Calculated properties

[r2SCAN] crystalline Ti₃WN₄/Al₂O₃, with 7 O/nm² at the interface (remark: a learned potential made the glass): Φ_m,vac (separated metal slab) = 5.896 eV
[r2SCAN] crystalline Ni₃Ir/ZrO₂, with 7 O/nm² at the interface (remark: a learned potential made the glass): Φ_m,vac (separated metal slab) = 6.291 eV, W_sep (unrelaxed) = 1.952 J/m2